rev-vdW-DF2 gives a TaPd2Cu(110) slab in P4/mmm (film thickness 6.0 Å) a work function of 4.8 eV.
DFT (PBEsol) gives an Ir4Co(0001) slab in R-3m (film thickness 10.8 Å) a surface energy of 2.7 J/m2.
DFT (PBEsol) predicts that a boron-for-oxygen substitution (site 2 of 3) in Fe3O4 in Amm2 (1 out of 24) (remark: doubtful: it relaxed to a cell whose proportions differ from the given one's by over 8%) has a density of states within about 0.4 eV of the Fermi level of 0.525 states/eV per atom, a spin polarisation near the Fermi level of -1.58 %, a net spin moment of the cell of 4.717 μB and a largest spin moment on one atom of 3.529 μB.
PET-OMat-S (machine-learned potential) predicts that Ti2NbCN2 in I4mm has a volume of 10 Å³/atom.
In experiments on undoped As2Te3 (monoclinic, C2/m), the band gap is 1.0 eV (0 K). HSEsol gives Bi substituting for As in As2Te3 in P-1 (1 in 18) a calculated widest gap near the Fermi level of 0.482 eV and a calculated gap between filled and empty levels of 0.482 eV.
r²SCAN+SOC gives neutral vanadium on the tantalum site (site 1 of 2) in VTa4NbC6 in P-3m1 (48-atom supercell, referenced to the pure elements) a defect formation energy of 0.4 eV.
DFT (r2SCAN) gives ZrPd12Bi3 in P4/mmm a lattice constant a of 4.068 Å and a lattice constant c of 16.37 Å.
DFT (LDA) gives the (010) surface of InGa3N2As2 in Cm (7.2 Å film) an electron affinity of 4.6 eV.
PET-OMAD-S (machine-learned potential) gives SrPd2Bi in Pna21 an energy of formation of -0.6 eV/atom.
DFT (r2SCAN) gives a Hf5MnSb2(101) slab in I4/mcm (film thickness 7.3 Å) (remark: doubtful) a density of states within about 0.2 eV of the Fermi level of 0.758 states/eV per atom, a spin polarisation near the Fermi level of 16.61 % and a largest spin moment on one atom of 1.971 μB.
DFT (PBEsol) predicts that NbRh8 in I4/mmm has a density of states within about 0.2 eV of the Fermi level of 1.122 states/eV per atom, a shear modulus (Hill average) of 158.3 GPa, a Young's modulus (Hill average) of 400.5 GPa, an elastic constant C11 of 520.5 GPa, an elastic constant C12 of 120.2 GPa and an elastic constant C13 of 212.1 GPa.
DFT (PBEsol) gives neutral gallium on the boron site in a sheet of GaBNP (supercell size: 32 atoms) an electron affinity of 4.1 eV.
DFT (r2SCAN) predicts that a neutral gallium vacancy in Ga3Al4P7 in R3 (supercell size: 28 atoms) has a calculated widest gap near the Fermi level of 1.269 eV and a calculated gap between filled and empty levels of 0.327 eV.
DFT (PBEsol) gives the (100) surface of VRu4Ge3 in I4/mmm (6.3 Å film) a density of states within about 0.2 eV of the Fermi level of 0.567 states/eV per atom and a largest spin moment on one atom of 0.000 μB.
hybrid DFT (HSE06) gives ZrTa2N in P4/nmm a calculated band gap of 0.0 eV.
SOGGA gives a (11-20) surface slab of SrSn2Ge2 (roughly 10 angstroms thick, using the ordered phase's crystallographic axes) a density of states within about 0.2 eV of the Fermi level of 0.532 states/eV per atom.
EAM (force field) predicts that the (10-10) surface of Mg5Cu in P-62m (13.8 Å film) has a surface energy of 0.5 J/m2.
r²SCAN+SOC gives a neutral tantalum vacancy (site 2 of 3) in Ta3Mo in Pmma (molybdenum-rich, 32 atoms/cell) (remark: doubtful: it includes the strain energy of another functional's geometry) a defect formation energy of 3.3 eV.
When undoped CaF2 (Fm-3m) is measured, the band gap is 12.0 eV (298 K). hybrid DFT (HSE06) predicts that Cu substituting for Ca in CaF2 in Fm-3m (1 in 16) (remark: doubtful: the run may have ended in a false, metastable or unconverged electronic or spin state) has a calculated widest gap near the Fermi level of 5.766 eV and a calculated gap between filled and empty levels of 1.863 eV.
TASK gives a ScSH(11-20) slab in P-6m2 (film thickness 8.7 Å) a calculated band gap of 2.4 eV.
DFT (r2SCAN) gives a neutral Tl vacancy (6-fold site) in Cs2Tl3Br5 in C2/m (30-atom cell, from the pure elements) a defect formation energy of 2.4 eV.
PET-OMAD-S (machine-learned potential) gives W2MoGe3Si3 in I4mm an energy of formation of -0.3 eV/atom.
r²SCAN+rVV10 predicts that a SrPdNiAl5(010) slab in Imm2 (film thickness 10.8 Å) has a surface energy of 1.6 J/m2.
r²SCAN+rVV10 gives an Ir2Co(100) slab in C2/m (film thickness 9.3 Å) a density of states within about 0.2 eV of the Fermi level of 0.999 states/eV per atom, a spin polarisation near the Fermi level of -16.21 % and a largest spin moment on one atom of 2.150 μB.